Calculated properties

Compound  Case  Method  new silicon–bromine bond length in the product [Å]
Si(111) with every top Si atom bearing a single F  etch step (*Si)3Si• + HBr(g) → (*Si)3SiBr + H(g) (the dangling bond taking Br from HBr), periodic surface cell, 1.15 nm² in area  r2SCAN+rVV10  2.22